Calculated properties

compound	symmetry	case	method	remark	result
MgAl2O4 spinel	Fd-3m	Pt at the Al position (Pt_{Al})	HSE06	this charge state isn't settled	minimum Pt–O interatomic distance in charge state -3 2.01 angstrom; Pt dopant offset from the lattice site at q = -3 1.07 angstrom
cubic La2O3	Ia-3	interstitial Pt	HSE06	-	minimum Pt–O interatomic distance in charge state +4 2.06 angstrom; minimum Pt–O interatomic distance in charge state +2 2.08 angstrom; minimum Pt–O interatomic distance in charge state 0 1.99 angstrom